DFT results

At the HSE06 (partly with r2SCAN force constants) + T-matrix and Boltzmann transport level, a Li substitutional on C in 3C-carborundum (space group F-43m, no. 216) (charge +1, 2 unpaired electrons, Li relaxed off the site, like an interstitial beside a vacancy, no free-carrier scattering, 1e20 defects/cm³) (remark: the same calculation in r2SCAN missed its lab check on dopants that give free carriers; the defect's scattering is probably a little low; leaves out scattering by the defect's spin or reorientation; may not be converged in the phonon mesh; from a small supercell, whose images affect the defect strongly; rough, as a distortion around the defect is nearly unstable) shows a lattice thermal conductivity at 300 K with defect scattering from force-constant changes only of 88.8 W/m·K.

At the HSE06 (partly with r2SCAN force constants) + T-matrix and Boltzmann transport level, K on In's site in zinc-blende InP (space group F-43m) (charge -2, K relaxed off the site, no free-carrier scattering, 1e20 defects/cm³) (remark: the same calculation in r2SCAN missed its lab check on dopants that give free carriers; the defect's scattering is probably a little low) shows a lattice thermal conductivity at 300 K with a boundary scattering length of 20 nm of 3.31 W/m·K, a lattice thermal conductivity at 300 K with a boundary scattering length of 100 nm of 6.18 W/m·K and a lattice thermal conductivity at 300 K with a boundary scattering length of 1000 nm of 10.2 W/m·K.